Calculated properties

Within PBEsol, Hf<sub>3</sub>ZrP<sub>4</sub>O<sub>2</sub> (Amm2) is found to have a computed E<sub>g</sub> of 0.00 eV. Within PET-OMAD-S+D3(BJ) (machine-learned potential), CaZnSiGeN<sub>4</sub> (I-4) (+2% biaxial strain in the (001) plane, other dimensions held) is found to have a strain energy E<sub>s</sub> of 10.65 meV atom⁻¹ and an avg. in-plane stress (+ = tension) of 7.078 GPa. BaCaCu<sub>8</sub>P<sub>4</sub> (C2/m) was studied in r2SCAN-L (remark: doubtful: it includes the strain energy of another functional's geometry), where its formation energy equals -0.41 eV atom⁻¹. ZrTiSe<sub>6</sub> (P-1) was studied in HISS, where its computed E<sub>g</sub> equals 1.08 eV. Within PBEsol, PbCd<sub>2</sub>HgSe<sub>4</sub> (Ama2) is found to have a CBM effective mass of 0.33 m0. Within HSE06, Au4Si2TeSe5 (Cm) (on the lattice of Ag4Si2TeSe5) is found to have a computed E<sub>g</sub> of 0.22 eV. Within SevenNet-0 (machine-learned potential), TlRuCrO<sub>6</sub> (P312) is found to have a volume per atom of 12.3 A^3/atom. Ge<sub>3</sub>SeTe<sub>2</sub> (P3m1) was studied in evGW0@r2SCAN, where its computed E<sub>g</sub>^dir equals 0.784 eV.